Compound & Functional & Thermal trap depth of the first electron [eV] & E_opt of the first trapped electron [eV] & U value of the defect [eV] \\
\hline
fourfold-coordinated vacancy adjacent to one Sn dopant in polar HfO2 at Δμ(O) = −1 eV & VASP (PBEsol, Makov-Payne) & 2.33 & 3.61 & -0.445 \\